DFT results

AcCs3O8Ta2 [#164] by r2SCAN -> volume 22.4 Å³ per atom
Pt3Si2Sr [#191] by r2SCAN -> volume 17.6 Å³ per atom
CaZn3Al2 [P6/mmm] by r2SCAN -> volume 17.8 Å³ per atom
Mg3PtY4 [#123] by r2SCAN -> volume 25.7 Å³ per atom